Computed values

At the PBE0 level, monoclinic In₆SbAs₄P (#8) (remark: doubtful: it includes the strain energy of another functional's geometry) shows a ΔE_mix vs. Cmc21 In₃As₂P and Cmc21 In₃SbAs₂ of 3.035 meV per atom.